{"formula": "rhombohedral CdCs2P2Rb2", "sg": "R-3m", "xc": "DFT (r2SCAN)", "volume [Å³/atom]": 43.3}